Calculated properties

1. SrZnGa (space group #194): PET-OMat-S (machine-learned potential) (remark: without LO-TO splitting) ω_max(Γ) 165 1/cm
2. YAg2Si2 (space group #139): DFT (PBEsol) c33 197.1 GPa, c44 72.58 GPa, Hill-averaged Poisson ratio 0.273, longitudinal wave speed cL in a polycrystal 5.386 km/s, polycrystalline transverse sound velocity 3.008 km/s, elastic Debye temperature θD 381.4 K